First-principles data

Sr2GaSbO6 in I4/m, (101) surface, ending in half a plane of Ga over O
functional: r2SCAN meta-GGA
surface energy: 1.51 J/m2

LaCo2AsN in Cmcm, (100) surface, ending in LaCo2AsN over LaCo2AsN
functional: r2SCAN meta-GGA
surface energy: 1.49 J/m2

Ca2ZnSi3 in Fmmm, (010) surface, terminated by half a layer of Ca over ZnSi3
functional: r2SCAN meta-GGA
surface energy: 1.17 J/m2

plutonium hexaboride in Pm-3m, (110) surface, terminated by half a layer of PuB2 over 2 B
functional: r2SCAN meta-GGA
surface energy: 2.02 J/m2

Cs3La(N3)6 in P-1, (001) surface, terminated by N over N and CsN
functional: r2SCAN meta-GGA
surface energy: 0.16 J/m2

Mg2Pd3Cu in P-3m1, (11-20) surface, ending in Mg2Pd3Cu over Mg2Pd3Cu
functional: r2SCAN meta-GGA
surface energy: 1.34 J/m2

NaSr3SbO6 in R-3c, (01-12) surface, terminated by half a layer of NaSr over O
functional: r2SCAN meta-GGA
surface energy: 1.16 J/m2

TiMn2 in P63/mmc, (10-10) surface, ending in Mn over 2 Ti
functional: r2SCAN meta-GGA
surface energy: 1.99 J/m2

Mn2SnS4 in Cmmm, (110) surface, terminated by half a layer of Mn over 2 S
functional: r2SCAN meta-GGA
surface energy: 0.54 J/m2

Sc6Mg2N in Fm-3m, (111) surface, terminated by Sc3Mg over N
functional: r2SCAN meta-GGA
surface energy: 1.28 J/m2

LaYb3S6 in P21/m, (100) surface, terminated by S over YbS
functional: r2SCAN+rVV10
surface energy: 1.00 J/m2

ScFeB4 in Pbam, (100) surface, terminated by B (out of ScFeB) over B, ScFe (out of ScFeB) and B
functional: r2SCAN meta-GGA
surface energy: 3.47 J/m2

o-Mo9Se11, (010) surface, terminated by Se over 2 Se
functional: r2SCAN meta-GGA
surface energy: 0.20 J/m2

Y2CoF8 in C2/m, (11-1) surface, terminated by F over YF, F and F
functional: r2SCAN+U
surface energy: 0.62 J/m2

InAlBi2 in I-42d, (110) surface, terminated by Bi over InAl
functional: r2SCAN+rVV10
surface energy: 0.50 J/m2

EuBN2 in R-3c, (01-12) surface, ending in Eu over N
functional: r2SCAN meta-GGA
surface energy: 1.17 J/m2